decomposition of AlI* to Al* and I* on the (110) surface of RhAl, Al/Rh-terminated and precovered with 8.9 O per nm², A = 1.01 nm² by harmonic transition-state theory on RPBE//rev-vdW-DF2 (remark: the surface itself rearranges; may include a further rebuilding of the surface; any barrier to entering the layer is left out) => log₁₀ of the reaction probability per gas-surface collision at 300 °C, without blocking by the layer 0.0
amorphous indium zinc oxide with an atomic In:Zn ratio of 1:5, O atom (neighbours Zn at 1.90 Å (which has 4 O), Zn at 1.93 Å (4 O), Zn at 1.97 Å (3 O), In at 2.22 Å (6 O); 3.11 Å from the defect) at interstitial H (charge -1; as H on metal; nearest metals Zn at 1.6 Å, In at 1.9 Å, Zn at 2.2 Å, Zn at 3.1 Å and In at 3.2 Å) by r2SCAN (remark: not checked against measurements; a learned potential made the glass; usually not the lowest form at this charge; includes a lasting rearrangement of the glass; without the cell's charged background, about 0.2 eV higher per unit of positive charge; with the core hole its sign may differ) => initial-state O 1s core-level binding energy shift relative to the O average in the defect-free film 0.10 eV, initial-state O 1s core-level binding energy shift relative to the same atom in the defect-free structure 0.48 eV
Ag_i in amorphous La2O3, electron chemical potential at midgap by r²SCAN+rVV10 on r²SCAN geometries (remark: not checked against measurements; a learned potential made the glass) => minimum-energy charge state q 1 e
stepped Ir(211) carrying a layer of O atoms, O at a coverage of 5.5 × 10¹⁸ atoms m⁻² by rev-vdW-DF2 (remark: this method missed its lab check on pure metals) => mean adsorption energy per adsorbed O atom with respect to gaseous H2O minus H2, negative = exothermic 0.30 eV
clean β-Ga2O3 (010) surface, ordered monolayer of the phosphonic acid C6H7O3P (R-PO(OH)2 → RPO3H* + H*, R = phenyl, H* on a surface anion) by rev-vdW-DF2 (remark: this kind of calculation missed its lab check; at one density or more, protons moved, so the layer isn't quite the equation's product; at one density or more, includes a rearrangement of the surface) => coverage Γ of lowest E per molecule (tested at 1.46, 2.91 and 4.37) 1.46 molecules/nm²
a regular N atom (as a self-trapping site) near the interface of SiO2 on Si3N4, 3.1 Å into the amorphous Si3N4 from interface 1, at a site bonded to 3 Si by HSE06 (remark: one site in one model; this method missed its lab check) => charge transition level above the a-Si3N4 VBM for -1 → 0, at the fixed geometry of the initial charge state 1.82 eV, energy gained by relaxing the defect in charge state 0 from the geometry of charge state -1 1.54 eV, ΔQ between the relaxed geometries of charge states 0 and -1 3.5 amu^½ Å
hexagonal La2O3 (space group P-3m1), Ti on La's site, net spin 0 μB at charge +1 and 1 μB at charge 0 by HISS (remark: such values missed their lab check) => structural relaxation energy of the q = +1 state from the atomic positions of the q = 0 state 1.62 eV, Huang–Rhys factor S for relaxation in charge state +1 from the geometry of charge state 0 36, energy of the effective phonon mode at charge +1, 1D configuration coordinate for the +1/0 transition 42 meV, structural relaxation energy of the q = 0 state from the atomic positions of the q = +1 state 1.62 eV, Huang–Rhys factor S for relaxation in charge state 0 from the geometry of charge state +1 40, energy of the effective phonon mode at charge 0, 1D configuration coordinate for the +1/0 transition 37 meV
amorphous oxide with a metal composition of In:Ga:Zn = 5:1:6, In atom (bonded to 6 O; 3.76 Å from the defect) at an O vacancy (charge 0; the missing O was bonded to 1 In and 3 Zn; nearest metals In at 1.8 Å, Zn at 1.9 Å, Zn at 2.1 Å, Zn at 2.7 Å and Zn at 3.7 Å) by LAK on r²SCAN geometries (remark: such values missed their lab check, which had only other elements; a learned potential made the glass) => quadrupole coupling constant C_Q of ¹¹⁵In 192 MHz
cyclo[C(CH3)(SiI2)CHCHCHCH](ads) → MeCp(ads) + SiI2(ads) on ZrSi2(021) with Si termination (c < a < b setting) by harmonic transition-state theory on r²SCAN+rVV10//rev-vdW-DF2 (remark: the same calculation in rev-vdW-DF2 missed its lab check on barriers) => log10 of the forward rate coefficient in s⁻¹ at 200 °C 10.1, log10 of the forward rate coefficient in s⁻¹ at 300 °C 10.8, log10 of the forward rate coefficient in s⁻¹ at 400 °C 11.4, log10 of the reverse reaction rate per site in s⁻¹ at unit coverages and 300 °C 2.1
the reaction Co(iPr-amd)2* → Co(CH3CH(CH3)NC(CH3)NC(CH3)CH3)(iPr-amd)* + H* on Co/Si-terminated CoSi(100) precovered with 2.6 CH3 per nm², 1.56 nm² cell, iPr-amd: N,N'-diisopropylacetamidinate by r²SCAN+rVV10//rev-vdW-DF2 (remark: the same calculation in rev-vdW-DF2 missed its lab check on clean surfaces' barriers; the barrier may be far too high, as the path may not begin at the reactant's lowest pose; the energy of spin polarization is rev-vdW-DF2's; the slab's lower magnetic state isn't used; may be bound too weakly, as this method favours another spin) => transition-state level on the energy profile, with the gas-phase reactant as zero -1.59 eV
θ-Al2O3 (space group C2/m, monoclinic), nitrogen–hydrogen complex (N_{O}–H_{i}), charge +1, spin 1/2, on the O site with 3 Al at a mean 1.79 Å, about C1 symmetry, nucleus: Al with 3 O at 1.72 to 1.85 Å and 1 N at 1.82 Å, 1.82 Å from the atom with the most spin by DD-PBE0 on HSE06 geometries (remark: this charge is never the stable one; the isotropic part lacks core polarization) => ²⁷Al isotropic hyperfine coupling constant -39.4 MHz, ²⁷Al dipolar hyperfine coupling b (A∥ = a_iso + 2b) -0.92 MHz
bare MgO (100) substrate, C atom (bonded to 3 H and N; one of 8 alike) of intact adsorbed Zr(NMe2)4, coverage 0.71 × 10¹⁴ cm⁻² by HSE06 ΔSCF on r²SCAN+rVV10 geometries (remark: not checked against measurements) => ΔEB(C 1s) referenced to the mean of 8 C atoms bonded to 3 H and N in gas-phase TDMAZ -0.85 eV
HfZrO4 (space group Pc), La on Hf's site next to N on O's site, polar orthorhombic phase, Hf and Zr in alternate (001) planes, charge +2, at a 4-fold site of O, C1 symmetry, local vibrational mode: the highest of 2 by r2SCAN => mode kinetic energy fraction on the defect N 0.55, modal KE fraction (O neighbour, 1.44 Å from defect N) 0.26, modal KE fraction (O neighbour, 1.45 Å from defect N) 0.18
reactant complex of the gas-phase oxidative addition Ir(hfac)(CO)2 + N2H4 → Ir(hfac)(NH2)2(CO)2, singlet; hfac: hexafluoroacetylacetonate by ωB97M-V//ωB97X-D3(BJ) (remark: not checked against measurements) => H − H(separated reactants) at 298 K -37.2 kJ mol⁻¹
bilayer of α-In2Se3-type Al2Te3 (fourfold side down) in AbBcA BcCaB stacking, sites labeled bottom to top, uppercase for anions and lowercase for cations by rev-vdW-DF2 (remark: not checked against measurements; rough, as the gap is nearly or fully closed) => electrostatic potential jump from the vacuum below to the vacuum above -2092.7 mV, interlayer shear phonon frequency with the layers treated as rigid 13.0 1/cm, interlayer breathing frequency ωLB in the rigid-layer model 20.9 1/cm
H-containing amorphous SiOCN (11 at.% H, simulated as Si40O40N18C10H14), reaction Si-C + H2S → Si-SH + H-C of one molecule with one Si-C bond, at one 1.98 Å bond picked for a low transition state and for a low product, with the attacked Si bonded to 2 O, 1 N and 1 C, and the leaving C to 2 H and 2 Si at angles of 97°, 109° and 140° to the bond, at the transition state by r²SCAN+rVV10 (remark: the glass is a bond-switching model) => imaginary frequency (rest of the glass fixed) 1077 1/cm, r(Si_attacked–C_leaving) 2.30 Å, distance from the molecule-derived S to the attacked Si site 2.57 Å, interatomic distance between the reacting molecule's S and the migrating H 1.55 Å, distance between the leaving-group carbon and the transferring hydrogen 1.50 Å
TiSi2 (space group Fddd, orthorhombic), bismuth-for-titanium substitution, rich limits from the elemental reference phases or the onset of spontaneous vacancy formation, neglecting secondary compound phases by PBEsol on r²SCAN geometries (remark: not checked against measurements) => solution energy of Bi under Ti-rich conditions, relative to bulk Bi 5.93 eV, solution energy of Bi under Si-rich conditions, relative to bulk Bi 3.92 eV
wurtzite GaN (space group P63mc), Ge on Ga's site next to a vacancy of N, charge +1, spin 1/2, about C3v symmetry, nucleus: N with 4 Ga at 1.94 to 1.95 Å, 4.93 Å from the atom with the most spin, mean of 3 alike by HSE06 => PAW-sphere p spin population of the atom 0.025 electrons
α-cristobalite SiO2(101) with 4.9 single silanols per nm², band of the O-H stretch of weakly hydrogen-bonded OH bonded to Si (the higher in wavenumber of 2 such; one mode per cell) at the reacting site after the step O-Hf(C5H5)(OH)2* + H2O → O-Hf(OH)3* + CpH (earlier: HfCp(NMe2)3 binds at O-H and loses NMe2 as HNMe2, then H2O replaces the grafted group's NMe2 with OH, releasing HNMe2 (twice)), 1.6 nm² cell by r²SCAN+rVV10 (remark: such values missed their lab check in r2SCAN+rVV10; the product may have lower forms) => ω_harm 3756 1/cm, harmonic frequency of the deuterated isotopologue (D replacing H) 2736 1/cm
amorphous indium zinc oxide with an atomic In:Zn ratio of 2:1, O atom (neighbours Zn at 2.06 Å (which has 4 O), In at 2.14 Å (3 O), In at 2.18 Å (6 O), In at 2.22 Å (6 O); 2.82 Å from the defect) at an O vacancy holding one H (charge -1; as H on metal; the missing O was bonded to 3 In; nearest metals In at 1.8 Å, In at 2.1 Å, In at 2.7 Å, In at 3.5 Å and In at 3.6 Å) by r2SCAN (remark: not checked against measurements; a learned potential made the glass; it may ionize in a larger cell; metals trap two of the electrons, and in HSE06 such forms are almost never as stable as charge +1; without the cell's charged background, about 0.2 eV higher per unit of positive charge; with the core hole its sign may differ) => initial-state O 1s core-level binding energy shift relative to the O average in the defect-free film 0.12 eV, initial-state O 1s core-level binding energy shift relative to the same atom in the defect-free structure 0.43 eV
amorphous gallium zinc oxide with an atomic Ga:Zn ratio of 2:1, Ga atom (bonded to 4 O; 3.95 Å from the defect) at interstitial H (charge -1; as a hydroxyl; nearest metals Ga at 2.5 Å, Ga at 2.7 Å, Ga at 3.1 Å, Ga at 3.3 Å and Ga at 3.3 Å) by r2SCAN (remark: not checked against measurements; a learned potential made the glass; metals trap two of the electrons; includes a lasting rearrangement of the glass; without the cell's charged background, about 0.2 eV higher per unit of positive charge; with the core hole its sign may differ) => initial-state Ga 1s core-level binding energy shift relative to the Ga average in the defect-free film -0.06 eV, initial-state Ga 1s core-level binding energy shift relative to the same atom in the defect-free structure -0.22 eV
monolayer of In2S2Se adopting the α-In2Se3 structure, layer sequence S–In–Se–In–S from top to bottom, in a form with sixfold metals and the middle anion off-centre, on its own relaxed lattice by r2SCAN (remark: not checked against measurements) => E − E_polar -46.99 meV per 5-atom cell
amorphous Si40C44H60 (SiC:H, [H] = 42 at.%), reaction Si-Si + H2S → Si-SH + H-Si of one molecule with one Si-Si bond, one typical scissile bond of 2.31 Å, first coordination shell of the attacked Si: 1 H, 2 C, 1 Si, of the leaving Si: 2 C, 2 Si at 103°, 113° and 114° from the bond by transition-state theory on r²SCAN+rVV10 (remark: not checked against measurements; the glass is a bond-switching model; other bonds change too; may be several orders of magnitude too high; no tunnelling or back reaction) => log₁₀ k (k in s⁻¹, from the reactant complex, 25 °C) -22.9, log10(r/s⁻¹) for the per-bond rate r at 25 °C and an equilibrium gas pressure of 1 bar -37.1
HfO2 (space group Pca2_1, orthorhombic), tungsten-for-hafnium substitution, charge -2, spin 1, about C1 symmetry, nucleus: Hf with 7 O at 2.05 to 2.24 Å, 3.39 Å from the atom with the most spin by r²SCAN on HSE06 geometries (remark: this charge is never the stable one; the electron may be partly the host's own) => spin density integrated over the atom's Voronoi cell 0.008 electrons